Calculated properties

- the aqueous cleavage of the Al-N bond of AlCl2(H2O)-NHAl(OH)2(H2O) (a cluster model of AlN) by OH⁻, 3 further explicit waters, etchant at 1 mol/L, hydrolysis: r2SCAN-D4/SMD//B3LYP-D4 (remark: this method missed its lab check; the change with temperature is unreliable; the metal has fewer neighbors than in many solids, so may react far more easily than its film; the metal may hold too few waters; ωB97M-V's barriers on metals are below measured ones; forms with a further bridge, which can be much lower, were left out) log10 of the Eyring rate per bond in s⁻¹ (80 °C, 1 mol/L of etchant) 7.5
- aqueous H2O2 with HF oxidizing the Si-Si bond of the Si native-oxide model cluster SiH(OSiH3)2-SiH3, one-step oxidation by 1 molar preassociated etchant with 3 added explicit waters: ωB97M-V/C-PCM//B3LYP-D4 (remark: this method missed its lab check; the change with temperature is unreliable) log10 of the Eyring rate per bond in s⁻¹ (80 °C, 1 mol/L of preassociated etchant) -7.0
- OH⁻ attack on the Ge-O bond of GeH3-OH in water, extra explicit waters: 3, etchant: 1 M, mechanism: associative: ωB97M-V/C-PCM//B3LYP-D4 (remark: this method missed its lab check; the change with temperature is unreliable) log10 of the Eyring rate per bond in s⁻¹ (80 °C, 1 mol/L of etchant) 6.8
- the aqueous cleavage of the Zr-O bond of ZrF3-OSi(OH)3 (a cluster model of a silicate of Zr) by acid hydrolysis with H3O⁺, 3 further explicit waters, etchant at 1 mol/L, hydrolysis: LC-ωPBE-D3(BJ)/SMD//B3LYP-D4 (remark: this method missed its lab check; the change with temperature is unreliable; B3LYP-D4 and ωB97M-V disagree, so the saddle may be misplaced; the metal has fewer neighbors than in many solids, so may react far more easily than its film; the metal may hold too few waters; ωB97M-V's barriers on metals are below measured ones; forms with a further bridge, which can be much lower, were left out) log10 of the Eyring rate per bond in s⁻¹ (80 °C, 1 mol/L of etchant) 10.7, log10 of the Eyring rate per bond in s⁻¹ (160 °C, 1 mol/L of etchant) 11.2
- aqueous cleavage of the Ga-N bond of Ga(OH)2(H2O)-NHGa(OH)2(H2O) (a cluster model of GaN) by oxalic acid, microsolvated by 3 extra waters, 1 mol/L etchant, metal binds the entering ligand first: PBE0-D3(BJ)/SMD//B3LYP-D4 (remark: this method missed its lab check; the change with temperature is unreliable; rough, as its top isn't a saddle; the metal has fewer neighbors than in many solids, so may react far more easily than its film; the metal may hold too few waters; ωB97M-V's barriers on metals are below measured ones; forms with a further bridge, which can be much lower, were left out) log10 of the Eyring rate per bond in s⁻¹ (80 °C, 1 mol/L of etchant) 1.7
- aqueous cleavage of the Si-O bond of Si(OSi(OH)3)F2-OSi(OH)3 (a cluster model of SiO2) by acid hydrolysis with H3O⁺, extra explicit waters: 3, etchant: 1 M, mechanism: associative: PBE0-D3(BJ)/SMD//B3LYP-D4 (remark: this method missed its lab check; the change with temperature is unreliable; probably too high, as the hydronium must stay beside the bond) log10 of the Eyring rate per bond in s⁻¹ (80 °C, 1 mol/L of etchant) -0.5, log10 of the Eyring rate per bond in s⁻¹ (160 °C, 1 mol/L of etchant) 0.1
- F⁻-induced Si–Si bond scission in the silicon model cluster Si(SiH3)(OH)2–SiH3 in water, extra explicit waters: 4, etchant: 1 M, mechanism: associative: LC-ωPBE-D3(BJ)/SMD//B3LYP-D4 (remark: this method missed its lab check; the change with temperature is unreliable) log10 of the Eyring rate per bond in s⁻¹ (80 °C, 1 mol/L of etchant) 2.5
- the aqueous cleavage of the Si-O bond of SiF3-OZr(OH)3 (a cluster model of a silicate of Zr) by F⁻, 3 further explicit waters, etchant at 1 mol/L, associative path: LC-ωPBE-D3(BJ)/SMD//B3LYP-D4 (remark: this method missed its lab check; the change with temperature is unreliable; the metal has fewer neighbors than in many solids, so may react far more easily than its film; the metal may hold too few waters; forms with a further bridge, which can be much lower, were left out) log10 of the Eyring rate per bond in s⁻¹ (80 °C, 1 mol/L of etchant) 6.3
- splitting of Si(OSiH3)(OH)2–CH3 (a cluster mimicking low-k organosilica) at the Si–C bond by H3PO4 under aqueous conditions, 3 additional explicit water molecules, 1 M etchant, direct pathway without adduct formation: PBE0-D3(BJ)/SMD//B3LYP-D4 (remark: this method missed its lab check; the change with temperature is unreliable; a lower path may exist) log10 of the Eyring rate per bond in s⁻¹ (80 °C, 1 mol/L of etchant) -14.9, log10 of the Eyring rate per bond in s⁻¹ (160 °C, 1 mol/L of etchant) -11.7
- reaction of the H2PO4⁻ anion with Sn(OH)3–OSn(OH)3 (model compound for SnO2) that cleaves the Sn–O linkage in water, microsolvated by 3 extra waters, 1 mol/L etchant, metal binds the entering ligand first: PBE0-D3(BJ)/SMD//B3LYP-D4 (remark: this method missed its lab check; the change with temperature is unreliable; rough, as its top isn't a saddle; the metal has fewer neighbors than in many solids, so may react far more easily than its film; the metal may hold too few waters; ωB97M-V's barriers on metals are below measured ones; forms with a further bridge, which can be much lower, were left out) log10 of the Eyring rate per bond in s⁻¹ (80 °C, 1 mol/L of etchant) 7.6, log10 of the Eyring rate per bond in s⁻¹ (160 °C, 1 mol/L of etchant) 8.6
- Si–Si oxidation by HO2⁻(aq) in silicon modeled as the SiH2(SiH3)-SiH3 cluster, no extra waters treated explicitly, 1 molar etchant, oxidation in multiple steps: r2SCAN-D4/SMD//B3LYP-D4 (remark: this method missed its lab check; the change with temperature is unreliable; with so few waters the barrier may be far off) log10 of the Eyring rate per bond in s⁻¹ (80 °C, 1 mol/L of etchant) 7.6
- HF/H3O⁺ cleavage of the Si–H bond of the silicon model cluster Si(SiH3)F2–H in water, associative route in 1 M pre-associated etchant with 3 extra explicit solvent waters: LC-ωPBE-D3(BJ)/SMD//B3LYP-D4 (remark: this method missed its lab check; the change with temperature is unreliable) log10 of the Eyring rate per bond in s⁻¹ (80 °C, 1 mol/L of preassociated etchant) 0.6
- Ti–N bond scission in TiF3-NHTi(OH)3 (oxidized Ti nitride surface cluster) by aqueous HF in the presence of H3O⁺, 3 extra explicit H2O, [preassociated etchant] = 1 M, via initial coordination of the entering group to the metal: PBE0-D3(BJ)/SMD//B3LYP-D4 (remark: this method missed its lab check; the change with temperature is unreliable; the metal has fewer neighbors than in many solids, so may react far more easily than its film; the metal may hold too few waters; ωB97M-V's barriers on metals are below measured ones; forms with a further bridge, which can be much lower, were left out) log10 of the Eyring rate per bond in s⁻¹ (80 °C, 1 mol/L of preassociated etchant) 7.2
- breaking of the Al-N bond in a cluster model of AlN, AlF2(H2O)-NHAl(OH)2(H2O), on reaction with HF in the aqueous phase, microsolvated by 3 extra waters, 1 mol/L etchant, metal binds the entering ligand first: ωB97M-V/C-PCM//B3LYP-D4 (remark: this method missed its lab check; the change with temperature is unreliable; the metal has fewer neighbors than in many solids, so may react far more easily than its film; the metal may hold too few waters; ωB97M-V's barriers on metals are below measured ones; forms with a further bridge, which can be much lower, were left out) log10 of the Eyring rate per bond in s⁻¹ (80 °C, 1 mol/L of etchant) 7.2
- ZrF3–OZr(OH)3 + H2O (aqueous Zr–O cleavage, ZrO2 cluster model), hydrolysis in pure H₂O, 3 explicit waters in addition to the reactants: ωB97M-V/C-PCM//B3LYP-D4 (remark: this method missed its lab check; the change with temperature is unreliable; the metal has fewer neighbors than in many solids, so may react far more easily than its film; the metal may hold too few waters; ωB97M-V's barriers on metals are below measured ones; forms with a further bridge, which can be much lower, were left out) log10 of the Eyring rate per bond in s⁻¹ (80 °C, in pure water) 3.8, log10 of the Eyring rate per bond in s⁻¹ (160 °C, in pure water) 5.5
- Si-N cleavage reaction in the SiN_x wet etch by aqueous H3PO4 (model cluster Si(NHSiH3)2(NH2)-NH2), extra explicit waters: 3, etchant: 1 M, mechanism: associative: PBE0-D3(BJ)/SMD//B3LYP-D4 (remark: this method missed its lab check; the change with temperature is unreliable; rough, as its top isn't a saddle; ωB97M-V's Si-N barriers are far below those from measured etch rates) log10 of the Eyring rate per bond in s⁻¹ (80 °C, 1 mol/L of etchant) 9.1
- the aqueous cleavage of the Si-Cl bond of Si(SiH3)3-Cl (a cluster model of silicon after a halogen's etch) by HF2⁻, 3 further explicit waters, etchant at 1 mol/L, associative path: DLPNO-CCSD(T)/CBS//B3LYP-D4 plus ωB97M-V/SMD solvation (remark: this method missed its lab check; the change with temperature is unreliable) log10 of the Eyring rate per bond in s⁻¹ (80 °C, 1 mol/L of etchant) 7.8
- aqueous F⁻ attack on the Si-H bond of Si(SiH3)2(OH)-H, a cluster model of silicon, in the presence of NH4⁺, associative route in 1 M pre-associated etchant with 3 extra explicit solvent waters: r2SCAN-D4/SMD//B3LYP-D4 (remark: this method missed its lab check; the change with temperature is unreliable) log10 of the Eyring rate per bond in s⁻¹ (80 °C, 1 mol/L of preassociated etchant) 3.5
- Si–Si bond scission in SiF3-SiH3 (Si cluster model) by aqueous F⁻ in the presence of NH4⁺, associative route in 1 M pre-associated etchant with 3 extra explicit solvent waters: r2SCAN-D4/SMD//B3LYP-D4 (remark: this method missed its lab check; the change with temperature is unreliable) log10 of the Eyring rate per bond in s⁻¹ (80 °C, 1 mol/L of preassociated etchant) 1.2
- the aqueous cleavage of the Zr-O bond of Zr(OH)3-OZr(OH)3 (a cluster model of ZrO2) by OH⁻, 6 further explicit waters, etchant at 1 mol/L, hydrolysis: r2SCAN-D4/SMD//B3LYP-D4 (remark: this method missed its lab check; the change with temperature is unreliable; the metal has fewer neighbors than in many solids, so may react far more easily than its film; the metal may hold too few waters; ωB97M-V's barriers on metals are below measured ones; forms with a further bridge, which can be much lower, were left out) log10 of the Eyring rate per bond in s⁻¹ (80 °C, 1 mol/L of etchant) 6.8
- aqueous acid attack by H3O⁺ on cluster-modeled SiO2 (Si(OSiH3)(OH)2-OSiH3) with hydrolytic Si-O bond rupture, extra explicit waters: 6, etchant: 1 M, mechanism: associative: ωB97M-V/C-PCM//B3LYP-D4 (remark: this method missed its lab check; the change with temperature is unreliable; probably too high, as the hydronium must stay beside the bond) log10 of the Eyring rate per bond in s⁻¹ (80 °C, 1 mol/L of etchant) -2.1, log10 of the Eyring rate per bond in s⁻¹ (160 °C, 1 mol/L of etchant) -1.4
- aqueous B-O bond cleavage of [B(OH)3-OSiH3]⁻ (borosilicate glass cluster model) by HF, 3 more waters included explicitly, 1 mol dm⁻³ etchant, proceeds dissociatively: LC-ωPBE-D3(BJ)/SMD//B3LYP-D4 (remark: this method missed its lab check; the change with temperature is unreliable) log10 of the Eyring rate per bond in s⁻¹ (80 °C, 1 mol/L of etchant) 7.4
- aqueous cleavage of the Si-O bond of Si(OH)3-OC2H5 (a cluster model of deposited SiO2) by water, extra explicit H2O: 3, medium: pure water, mechanism: associative: ωB97M-V/C-PCM//B3LYP-D4 (remark: this method missed its lab check; the change with temperature is unreliable) log10 of the Eyring rate per bond in s⁻¹ (80 °C, in pure water) -3.9, log10 of the Eyring rate per bond in s⁻¹ (160 °C, in pure water) -2.7
- Si–Si bond rupture in aqueous medium with OH⁻ as the etching species (silicon represented by the cluster SiF3–Si(OH)3), extra explicit waters: 3, etchant: 1 M, mechanism: associative: LC-ωPBE-D3(BJ)/SMD//B3LYP-D4 (remark: this method missed its lab check; the change with temperature is unreliable) log10 of the Eyring rate per bond in s⁻¹ (80 °C, 1 mol/L of etchant) -3.4
- rupture of the Ge–H bond in GeF3-H on reaction with F⁻ in aqueous medium, extra explicit waters: 3, etchant: 1 M, mechanism: associative: ωB97M-V/C-PCM//B3LYP-D4 (remark: this method missed its lab check; the change with temperature is unreliable; ωB97M-V's barriers for Ge and SiGe are far above those from measured etch rates) log10 of the Eyring rate per bond in s⁻¹ (80 °C, 1 mol/L of etchant) -2.0
- breaking of the Si–O linkage by the H2F3⁻ ion in water for phosphosilicate glass modeled as the Si(OH)3-OPO(OH)2 cluster, extra explicit waters: 3, etchant: 1 M, mechanism: associative: LC-ωPBE-D3(BJ)/SMD//B3LYP-D4 (remark: this method missed its lab check; the change with temperature is unreliable) log10 of the Eyring rate per bond in s⁻¹ (80 °C, 1 mol/L of etchant) 6.6
- splitting of the silicon–bromine bond of Si(SiH3)3–Br (a cluster mimicking silicon etched with a halogen) by HF2⁻ in water, no additional explicit waters, 1 M etchant, associative pathway: r2SCAN-D4/SMD//B3LYP-D4 (remark: this method missed its lab check; the change with temperature is unreliable; rough, as its top isn't a saddle; with so few waters the barrier may be far off) log10 of the Eyring rate per bond in s⁻¹ (80 °C, 1 mol/L of etchant) 8.6
- the aqueous oxidation of the Si-Ge bond of SiH2(GeH3)-GeH3 (a cluster model of SiGe) by H2O2, 6 further explicit waters, etchant at 1 mol/L, multistep oxidation: ωB97M-V/C-PCM//B3LYP-D4 (remark: this method missed its lab check; the change with temperature is unreliable; ωB97M-V's barriers for Ge and SiGe are far above those from measured etch rates) log10 of the Eyring rate per bond in s⁻¹ (80 °C, 1 mol/L of etchant) -7.9
- aqueous cleavage of the Si-O bond of Si(OH)3-OSO2OH (a cluster model of SiO2 in sulfuric acid) by H3PO4 with H3O⁺, associative route in 1 M pre-associated etchant with 3 extra explicit solvent waters: LC-ωPBE-D3(BJ)/SMD//B3LYP-D4 (remark: this method missed its lab check; the change with temperature is unreliable) log10 of the Eyring rate per bond in s⁻¹ (80 °C, 1 mol/L of preassociated etchant) 6.2, log10 of the Eyring rate per bond in s⁻¹ (160 °C, 1 mol/L of preassociated etchant) 5.9
- the aqueous cleavage of the Si-Cl bond of Si(SiH3)3-Cl (a cluster model of silicon after a halogen's etch) by H3PO4, 3 further explicit waters, etchant at 1 mol/L, associative path: r2SCAN-D4/SMD//B3LYP-D4 (remark: this method missed its lab check; the change with temperature is unreliable; rough, as its top isn't a saddle) log10 of the Eyring rate per bond in s⁻¹ (80 °C, 1 mol/L of etchant) 3.9, log10 of the Eyring rate per bond in s⁻¹ (160 °C, 1 mol/L of etchant) 3.5
- reaction of the OH⁻ anion with Si(OH)F2–OSiH3 (model compound for SiO2) that cleaves the Si–O linkage in water, extra explicit waters: 4, etchant: 1 M, mechanism: associative: DLPNO-CCSD(T)/CBS//B3LYP-D4 plus ωB97M-V/SMD solvation (remark: this method missed its lab check; the change with temperature is unreliable) log10 of the Eyring rate per bond in s⁻¹ (80 °C, 1 mol/L of etchant) 2.9
- aqueous acid attack by H3O⁺ on cluster-modeled WO3 (WO2(OH)-OWO2OH) with hydrolytic W-O bond rupture, with 3 extra water molecules treated explicitly, 1 mol L⁻¹ etchant, via hydrolysis: LC-ωPBE-D3(BJ)/SMD//B3LYP-D4 (remark: this method missed its lab check; the metal has fewer neighbors than in many solids, so may react far more easily than its film; the metal may hold too few waters; ωB97M-V's barriers on metals are below measured ones; forms with a further bridge, which can be much lower, were left out) log10 of the Eyring rate per bond in s⁻¹ (25 °C, 1 mol/L of etchant) 4.7